DFT results

Compound & Symmetry & System & Functional & Result \\
\hline
rhombohedral GaAlBi2 & R3m & - & SCAN & electronic DOS in a window of about ±0.2 eV centered on the Fermi energy 0.052 states/eV per atom \\
HfPbSe3Te & P3m1 & - & r2SCAN+D3(BJ) & electronic DOS in a window of about ±0.2 eV centered on the Fermi energy 0.160 states/eV per atom; shear modulus (VRH average) 15.16 GPa; polycrystalline Young's modulus (Hill) 38.95 GPa; elastic constant C11 88.52 GPa; elastic constant C12 28.44 GPa; elastic constant C13 11.73 GPa \\
orthorhombic PtRh2Al4 & Cmmm & - & DFT-r2SCAN & electronic DOS in a window of about ±0.2 eV centered on the Fermi energy 0.308 states/eV per atom \\
tetragonal Nb2As & I4/mmm & - & MS2 & electronic DOS in a window of about ±0.2 eV centered on the Fermi energy 0.674 states/eV per atom \\
orthorhombic CoMn3B2 & Fmm2 & - & optB86b-vdW & electronic DOS in a window of about ±0.2 eV centered on the Fermi energy 1.270 states/eV per atom; spin polarization P close to the Fermi level 45.93 %; largest atomic spin magnetic moment 1.582 Bohr magnetons \\
hexagonal SrCuGe & P63/mmc & under biaxial strain of +0.8% in the (11-20) plane & DFT (LDA) & electronic DOS in a window of about ±0.2 eV centered on the Fermi energy 0.764 states/eV per atom; strain energy per atom 0.709 meV per atom; average of the two in-plane principal stresses (tension taken as positive) 0.741 GPa \\
tetragonal Ta4C & I41/amd & constrained to the V4C lattice & SOGGA & electronic DOS in a window of about ±0.2 eV centered on the Fermi energy 0.596 states/eV per atom \\
trigonal InAl3N2As2 & P3m1 & at 5 gigapascals & vdW-DF3-opt1 & electronic DOS in a window of about ±0.2 eV centered on the Fermi energy 0.085 states/eV per atom \\
trigonal Mo2C & P-3m1 & constrained to the Ta2C lattice & optB88-vdW & electronic DOS in a window of about ±0.2 eV centered on the Fermi energy 0.613 states/eV per atom; Fermi-surface average of v_F 5.307 10⁵ m/s \\
Mo2Ru3Ni & P3m1 & +1.5% shear strain between [11-20] and [1-100] & OFR2 & electronic DOS in a window of about ±0.2 eV centered on the Fermi energy 1.060 states/eV per atom \\
tetragonal SrNi2Si2 & I4/mmm & under biaxial strain of -2.4% in the (001) plane & DFT-r2SCAN & electronic DOS in a window of about ±0.2 eV centered on the Fermi energy 0.552 states/eV per atom; strain energy per atom 10.72 meV per atom; average of the two in-plane principal stresses (tension taken as positive) -4.260 GPa \\
eta-AuSn4 & Ccce & - & r2SCAN-L & electronic DOS in a window of about ±0.2 eV centered on the Fermi energy 0.436 states/eV per atom \\